{"formula": "perovskite phase of SrTiO3", "case": "(001) film at +0.5% biaxial strain, space group Ima2, pseudocubic axes a ≤ b, single domain at 0 K and fixed strain", "xc": "LDA", "remark": "the same calculation in r2SCAN+rVV10 missed its lab check; a very soft mode makes the permittivity uncertain normal to the film; the cell is polar, so this may be a frozen ferroelectric's response; its symmetry isn't settled; omits the quantum motion that keeps real SrTiO3 non-polar", "minimum principal static relative permittivity": 319, "intermediate principal static dielectric constant": 335, "lower bound on the highest principal static permittivity": 400}
{"formula": "Ge(001)-2x1:H", "case": "reaction H* + H* → H2(g) (recombinative desorption; both atoms leave one Ge atom) with both atoms from the first of two neighbouring top atoms that aren't dimerised (GeH-H and GeH-H), A = 2.56 nm² per surface cell", "xc": "rev-vdW-DF2//r2SCAN+rVV10", "remark": "not checked against measurements; includes a rearrangement after desorption", "energy of desorption of the gaseous product [eV]": -0.16}
{"formula": "am-Al2O3 with a surface OH concentration of 7.2 per nm²", "case": "O atom (bonded to C) of intact adsorbed RuCpEt(CO)2, 0.90 nm⁻² coverage", "xc": "r2SCAN+rVV10", "remark": "one small patch, and a learned potential made the glass; the surface is metastable, as it has a lower form", "O–C bond length [Å]": 1.15, "height relative to the topmost heavy atom of the surface before adsorption [Å]": 3.9}
{"formula": "hafnia (HfO2)", "sg": "Pca21, #29", "case": "diffusion of interstitial Fe, path: the lowest for long-range travel along one line, charge +3", "xc": "r2SCAN", "remark": "a change of spin could lower the barrier; a rival form or path lies close; the supercell may bias an open shell's anisotropy; not checked against measurements", "dE_m/dε for in-plane biaxial strain, (001) plane (ε > 0 in tension) [meV/%]": 86, "strain coefficient of the migration energy under uniaxial tension along [100] [meV/%]": 69}
{"formula": "amorphous mixed oxide of indium, gallium and zinc in the atomic proportions 3:1:2", "case": "O atom (bonded to 2 In, 1 Ga and 1 Zn; 3.91 Å from the defect) at interstitial H (charge +1; as a hydroxyl; nearest metals In at 2.6 Å, In at 2.6 Å, In at 2.7 Å, Ga at 2.8 Å and Ga at 2.9 Å)", "xc": "r2SCAN", "remark": "such values missed their lab check; a learned potential made the glass", "¹⁷O QCC (C_Q) [MHz]": 2.10, "EFG asymmetry parameter η": 0.73}
{"formula": "solid Ir(C8H8)(C5H5) (C8H8 has SMILES C1=CC=CC=CC=C1)", "case": "molecular crystal, sp. gr. P21/c, Z(primitive) = 4, assumed isotypic with the Co analogue", "xc": "PBE0-D4//rev-vdW-DF2", "remark": "the same calculation in rev-vdW-DF2 missed its lab check on differences between like compounds", "electronic sublimation energy (no vibrational corrections) [kJ mol⁻¹]": 98.3, "molar enthalpy of sublimation at T = 298 K, taken as the electronic sublimation energy minus 2RT [kJ mol⁻¹]": 93.4, "static sublimation energy (D4 dispersion term only) [kJ mol⁻¹]": 102.5}
{"formula": "AbC AcB-stacked antiparallel heterobilayer of PtSe2 on HfSe2", "case": "stacking notation starts at the bottom, capitals mark anions, common in-plane lattice imposed on the layers", "xc": "optB86b-vdW", "remark": "not checked against measurements", "E_VBM − E_vac (top side) [eV]": -5.638, "energy of the conduction band bottom with the top-side vacuum level set to zero [eV]": -5.193}
{"formula": "OH-terminated 4H-SiC(0001) (one OH per surface Si atom)", "case": "band of the Si-O stretch of OH bonded to Si (mixed with the motion of the slab's own bonds; the lower in wavenumber of 2 such; 11 modes per cell), in-plane cell area of 1.0 nm²", "xc": "r2SCAN+rVV10", "remark": "an idealized termination", "intensity-weighted centroid of the harmonic frequencies [1/cm]": 854, "harmonic wavenumber ν̃ of the deuterated analogue (D instead of H) [1/cm]": 852}